First-principles data

[optB88-vdW//rev-vdW-DF2] CH₃CN on CoSi₂(111) with Si termination and an Co precoverage of 2.7 per nm², 1.12 nm² surface supercell (remark: the same calculation in rev-vdW-DF2 missed its lab check on clean surfaces): adsorbate binding energy (negative = attractive) = -1.27 eV, adsorption energy difference from the bare surface (positive if weaker) = -0.09 eV
[rev-vdW-DF2] CpH adsorbed on Ir(100) (remark: this method missed its lab check): adsorbate binding energy (negative = attractive) = -3.05 eV, ΔEf [CH₄(g)/H₂(g) reference] = 2.95 eV
[rev-vdW-DF2] Al(C₂H₅)₃ on RuAl(100) with Al termination and an F precoverage of 11.2 per nm², 1.07 nm² surface supercell (remark: this method missed its lab check on clean surfaces; the layer rearranges into a higher form than its reference, and a lower one may exist; it may split as it lands): adsorbate binding energy (negative = attractive) = -1.48 eV
[r²SCAN+rVV10//rev-vdW-DF2] (CH₃)₃CNH₂ adsorbed on Ru(0001) precovered with 2,4-dimethylpentadienyl at 1.3 per nm², 1.59 nm² cell, dmpd: 2,4-dimethylpentadienyl (remark: the same calculation in rev-vdW-DF2 missed its lab check on clean surfaces): adsorbate binding energy (negative = attractive) = -1.39 eV